Q: What does rev-vdW-DF2 give for RuH(PF$_2$)$_2$(PF$_3$)(a) → RuH(PF$_2$)(PF$_3$)(a) + PF$_2$(a) on the ruthenium (0001) surface (remark: an earlier saddle may be higher)?
A: The Ru-P bond length in the transition state (breaking bond) is 3.30 Å, the magnitude of the imaginary frequency at the transition state in the rigid-slab approximation is 66 cm^-1, the Q$_{ads}$^TS (Bader, net) is -0.47 e and the zero-point energy correction to the forward activation energy is 0.02 eV.